Simulation summary

Compound & System & Functional & Remark & Result \\
\hline
(100)-(2×1) Si$_{0.5}$Ge$_{0.5}$ with one Cl on each dimer atom & etch step (*Si)2SiCl2 + Cl(g) → (*Si)SiCl3 + *Si• (Cl• breaking the Si-Si back bond; once the site has reacted with 1 Cl2), at a site where one Si atom starts bonded to Cl at 2.04, Cl at 2.06, Si at 2.33, Si at 2.34 Å, 1.22 nm² cell & r²SCAN+rVV10 & not checked against measurements; includes the strain of a crowded layer; one random arrangement of the alloy; the path was followed in a higher electronic state; without the halogen atom's spin-orbit coupling & ΔE from the separated reactants to the product -2.29 eV \\
Co(PF$_{3}$)$_{3}$* fragmentation step giving Co(PF$_{3}$)$_{2}$* + PF$_{3}$* on an Co(0001) slab & - & RPBE//rev-vdW-DF2 & this method puts whole depositions too far uphill; a bond is so stretched that an adsorbate may be little more than its pieces; a ligand is bound by another atom than usual & energy change of the surface reaction, each species adsorbed on its own -0.28 eV \\
OH-terminated α-Al$_{2}$O$_{3}$(0001) with a bridging-OH coverage of 15.3 per nm² & reaction O-H* + (O)2HfCl2* → (O)3HfCl* + HCl (later ligand exchange; following O-H* + HfCl4 → O-HfCl3* + HCl and then O-H* + O-HfCl3* → (O)2HfCl2* + HCl; the grafted Hf is bonded to two O and one OH of the surface), 1.37 nm² cell & rev-vdW-DF2//r²SCAN+rVV10 & not checked against measurements; may be largely strain & E$_{rxn}$ to fully separated products 2.21 eV; surface reaction energy excluding product desorption 1.81 eV; desorption energy of the volatile product 0.40 eV \\
step 1,5-COD* → cyclo[CH$_{2}$CH$_{2}$CHCHCH$_{2}$CHCHCH]* + H* at Pt(111) & cod: 1,5-cyclooctadiene & optB88-vdW//rev-vdW-DF2 & not checked against measurements & energy change of the surface reaction, each species adsorbed on its own -0.20 eV \\
the reaction Zr(MeCp)2* → Zr(cyclo[C(CH2)CHCHCHCH])(MeCp)* + H* on Si-terminated ZrSi2(021) (axes c < a < b) & - & r²SCAN+rVV10//rev-vdW-DF2 & this method puts whole depositions too far uphill & energy change of the surface reaction, each species adsorbed on its own -0.48 eV \\
elementary step CH$_{3}$N* → CH$_{3}$* + N* at the Al/Ru-terminated (110) surface of RuAl & - & optB88-vdW//rev-vdW-DF2 & not checked against measurements & energy change of the surface reaction, each species adsorbed on its own 0.15 eV \\
bare β-Ga2O3(010) & etch step *OH + *OH → *O + H2O(g) (H2O forming from OH and a neighbouring OH; once the site has reacted with 2 HCl), 1.37 nm² cell & RPBE//r²SCAN+rVV10 & not checked against measurements; the initial surface may have a lower form; the surface is metastable, as it has a lower form & reaction energy (products separated) 2.00 eV; reaction energy to the adsorbed final state, before desorption 1.03 eV \\
GeSe$_{2}$ in non-crystalline form & reaction Ge-Se + HF → Ge-F + H-Se of one molecule with one Ge-Se bond, at one 2.37 Å bond picked as typical, with the attacked Ge bonded to 4 Se, and the leaving Se to 2 Ge at an angle of 98° to the bond & rev-vdW-DF2 on r²SCAN+rVV10 geometries & the same calculation in r2SCAN+rVV10 missed its lab check on reaction energies; a learned potential made the glass & energy change on reaction, starting from the free gas and the gas-free glass (negative when favoured) 0.22 eV \\
reaction W(C6H6)* → W(cyclo[CCHCHCHCHCH])* + H* on W(110) & - & rev-vdW-DF2 & this method puts whole depositions too far uphill; an adsorbate's ring lies on the surface, and has nearly left its metal & energy change of the surface reaction, each species adsorbed on its own -0.55 eV \\
elementary step SiH$_{2}$N(CH$_{3}$)$_{2}$* → N(CH$_{3}$)$_{2}$* + SiH$_{2}$* over Mo/Si-terminated MoSi$_{2}$(110) (tetragonal phase) & - & RPBE//rev-vdW-DF2 & not checked against measurements & energy change of the surface reaction, each species adsorbed on its own -0.05 eV \\
reaction Ir(MeCp)(cod)* + O* → Ir(cyclo[C(CH2)CHCHCHCH])(cod)* + OH* on Ir(100) & cod: 1,5-cyclooctadiene & rev-vdW-DF2 & this method puts whole depositions too far uphill; an adsorbate's ring lies on the surface, and has nearly left its metal & energy change of the surface reaction, each species adsorbed on its own -3.57 eV \\
(0001) face of beta-Si$_{3}$N$_{4}$ carrying 6.0 NH$_{2}$ and 6.0 NH groups per square nanometer & etch step (*N)2SiF2 + HCl(g) + H2O(g) → (*N)SiClF2 + *NH + H2O(g) (HCl breaking the Si-N back bond, with H2O as the proton's relay; once the site has reacted with 1 HF; the site also has a dative bond to *NH2), 1.50 nm² cell & rev-vdW-DF2//r²SCAN+rVV10 & not checked against measurements; other bonds change too & reaction energy from separated reactants to separated products at the most favorable site found -0.94 eV \\